Simulation summary

r2SCAN+rVV10 run on C12H15Cl2NO2S (Cc) finished: calculated minimum direct band gap = 4.00 eV
r2SCAN+rVV10 run on Ba3TeSe2 (Immm, no. 71) finished: pressure coefficient of the band gap dE_g/dP = -49.3 meV/GPa, calculated slope of E_g versus the natural logarithm of volume = 1.84 eV, hydrostatic bulk modulus = 37.3 GPa
r2SCAN+rVV10 run on BaSr2SnS4 (Imma, no. 74) finished: conduction-band effective mass = 0.49 mₑ
r2SCAN+U run on K2NaMoF6 (Fm-3m, no. 225) finished: average molybdenum spin moment with its induced spin polarisation included = 3 μB